Zn2InGaO5 (space group P63/mmc) (+1.5% biaxial strain in the (0001) plane) was studied in GGA-PBEsol, where its perpendicular strain ε<sub>⊥</sub> along the (0001) normal equals -1.382 %.
Within GGA-PBEsol, Co<sub>3</sub>GeSnS<sub>2</sub> (space group #166) (-1.5% biaxial strain parallel to (0001)) is found to have a perpendicular strain ε<sub>⊥</sub> along the (0001) normal of 1.113 %.
Within PBE+D3(BJ), W<sub>2</sub>ZrS<sub>6</sub> (space group #156) (-1.5% biaxial strain parallel to (0001)) is found to have a perpendicular strain ε<sub>⊥</sub> along the (0001) normal of 0.555 %.
Within GGA-PBEsol, TiSi<sub>4</sub>C<sub>5</sub> (space group #160) (+1% biaxial strain parallel to (0001)) is found to have a perpendicular strain ε<sub>⊥</sub> along the (0001) normal of -0.338 %.
Al<sub>4</sub>B<sub>4</sub>N<sub>4</sub>As<sub>3</sub>P (space group #187) (+1.5% biaxial strain parallel to (0001)) was studied in PBE+D3(BJ), where its perpendicular strain ε<sub>⊥</sub> along the (0001) normal equals -0.203 %.
TiHfSi (space group #194) (+1.2% biaxial strain parallel to (0001)) was studied in GGA-PBEsol, where its perpendicular strain ε<sub>⊥</sub> along the (0001) normal equals -0.750 %.
Within GGA-PBEsol, α-Zr (space group #194) (-1.2% biaxial strain parallel to (0001)) is found to have a perpendicular strain ε<sub>⊥</sub> along the (0001) normal of 1.070 %.
TaWS2Se2 (space group P3m1) (+2.4% biaxial strain in the (0001) plane) was studied in r²SCAN+D3(BJ), where its perpendicular strain ε<sub>⊥</sub> along the (0001) normal equals -0.696 %.